Calculated properties

According to r²SCAN, a neutral Sb-on-Sc antisite defect in ScPd6Sb (space group P4/mmm, #123) (32-atom cell) has a mean outward shift of the defect site's first shell of neighbours of 0.014 Å and a largest shift of a host atom of 0.054 Å.
At the r²SCAN level, a neutral Al vacancy (site 3 of 8) in ordered AlP0.125As0.625Sb0.25 (space group Cm, #8) (32-atom cell) shows a mean outward shift of the defect site's first shell of neighbours of 0.037 Å and a largest shift of a host atom of 0.203 Å.
According to DD-RSH-CAM, Fr2RbBiF6 (space group Fm-3m, #225) has a theoretical widest gap near the Fermi level of 8.629 eV and a theoretical gap between filled and empty levels of 8.629 eV.
At the r²SCAN level, Ga7N3Sb2As2 (space group P1) shows a volume of 18.3 Å³ per atom.